thulium oxysulfide [P-3m1] / DFT-PBE (remark: 4f moments left out) / net magnetic moment: 0.00 μB per atom
HgO [Pbcm] / r²SCAN+rVV10 / formation energy: -0.37 eV per atom [expt.: HgO (Pnma): formation enthalpy -90.8 kJ/mol (298 K)]
CsRbTc2Cl6 [Fm-3m] / DFT-HSE06 / volume: 29.3 Å³ per atom
SrPbBr4 [P-1] / DD-RSH-CAM with spin-orbit coupling / calculated excess of the least direct gap over the band gap by DD-RSH-CAM: 0.08 eV
CsPt3Tl [Pmmn] / DFT-r2SCAN / net magnetic moment: 0.00 μB per atom
EuB8O7N4 [P1] / DFT-r2SCAN / formation energy: -2.17 eV per atom
MgScAlO4 [R3m] / DFT-HSE06 / volume: 10.7 Å³ per atom
Na3ZnO(PO4) [Pna21] / DD-r²SCANH with spin-orbit coupling / calculated band gap: 6.97 eV